Within r2SCAN + Boltzmann transport, fcc Ir(100) roughened by a two-layer-high mound of about one monolayer of its own atoms (118 Å² surface cell) (remark: this method missed its lab check) is found to have a diffuseness 1 - p of electron scattering (share of drift momentum lost, 0 if specular) of 0.917 and an added resistivity times thickness per surface of a thick film of 6.80 μΩ cm nm.